{"formula": "Fe2SSe3", "sg": "P21", "xc": "r2SCAN+rVV10", "ΔEf [eV atom⁻¹]": -0.35}
{"formula": "alpha-BeO", "xc": "harmonic phonons in HSE06 (as a correction to r2SCAN's)", "HSE06 mean phonon frequency ⟨ω⟩ [cm^-1]": 634, "harmonic ZPVE at the HSE06 level [meV atom⁻¹]": 117.8, "ω_min of primitive-cell-doubling phonons (HSE06, negative if imaginary) [cm^-1]": 240, "HSE06 maximum phonon frequency ω_max [cm^-1]": 1117}
{"formula": "Ca2La2NbO12TaV2", "sg": "Pc", "xc": "r2SCAN+U", "rigidity modulus [GPa]": 80, "tensile modulus [GPa]": 205}
{"formula": "Cl2NiO6", "sg": "Pa-3", "xc": "r2SCAN+U", "ΔEf [eV atom⁻¹]": -0.28}
{"formula": "IrSbSe", "sg": "Pmn21", "xc": "r2SCAN", "K0 [GPa]": 136}
{"formula": "(1 3 1) Bi3IrO7 surface", "sg": "Cmcm", "xc": "r2SCAN", "specific surface energy [J/m2]": 0.69}
{"formula": "AgAlHg2Te4", "sg": "I-42m", "case": "temperature: 300, bands: hse06, carriers: holes, doping: 19", "xc": "perturbation theory (r2SCAN)", "electronic dielectric constant supplied to AMSET": 10.5}
{"formula": "CoIn2MnO6", "sg": "R3", "xc": "r2SCAN+U", "ΔEf [eV atom⁻¹]": -1.76}
{"formula": "Ta4N5", "sg": "I4/m", "xc": "r2SCAN", "rigidity modulus [GPa]": 182, "tensile modulus [GPa]": 458}
{"formula": "GaSiV", "sg": "Cmcm", "xc": "r2SCAN+D4", "net magnetic moment μ [μB per atom]": 0.00}
{"formula": "Ge2RaSe2Te3", "sg": "Fd-3m", "xc": "G0W0 with spin-orbit coupling", "theoretical electronic band gap [eV]": 1.60}
{"formula": "Rb3K3BaHfNb6O21", "sg": "P1", "xc": "r2SCAN", "net magnetic moment μ [μB per atom]": 0.00}
{"formula": "AlMo2Nb", "sg": "P42/mmc", "xc": "r2SCAN", "⟨ε2^inter⟩ (λ = 800–2500 nm)": 59.6, "average 700–1350 nm optical absorption per particle volume for a small spherical nanoparticle in water [μm² per μm³]": 3.5, "average 400–700 nm optical absorption per particle volume for a small spherical nanoparticle in water [μm² per μm³]": 9.2}
{"formula": "MoNiP2", "sg": "P63/mmc", "xc": "r2SCAN", "ΔEf [eV atom⁻¹]": -0.62}
{"formula": "AsInSeSn", "sg": "R3m", "xc": "HSE06+D3", "ΔEf [eV atom⁻¹]": -0.29}
{"formula": "MnPdTe", "sg": "Pnma", "xc": "r2SCAN", "energy change from FM to the most stable non-FM ordering [meV per magnetic atom]": -94}